DFT results

At the LAK level, NbCrBa2SO5 in #107 (remark: not the ground state; doubtful: it includes the strain energy of another functional's geometry) shows a formation energy of -2.72 eV/atom.
According to HSE06+D3(BJ), TiZrHfSeS5 in #8 has a formation energy of -1.70 eV/atom.
At the hybrid DFT (HSE06) level, Rb2LiBiCl6 in Fm-3m shows a formation energy of -1.65 eV/atom.
According to DFT (r2SCAN), Rh5Ti3 in #123 has a formation energy of -0.70 eV/atom.
According to DFT (PBEsol), ordered HgS0.75Te0.25 in #31 has a formation energy of -0.17 eV/atom.
According to hybrid DFT (HSE06), Au2Cs6IBr3 in #5 has a formation energy of -1.36 eV/atom.
At the DFT (PBEsol) level, ordered Mo0.5W1.5O3 in #146 shows a formation energy of -1.68 eV/atom.
According to PET-OMat-S (machine-learned potential), CuY3Mg3Si2 in #189 has a formation energy of -0.53 eV/atom.
According to DFT (r2SCAN), Sc2N in I41/amd has a formation energy of -1.42 eV/atom.
At the MACE-MPA-0 (machine-learned potential) level, W3Mo in P4/nmm shows a formation energy of 0.00 eV/atom.
According to BLYP, K2AcSbTe4 in P2/m has a formation energy of -1.08 eV/atom.
At the revTPSS level, PtRh3La2 in #166 shows a formation energy of -0.76 eV/atom.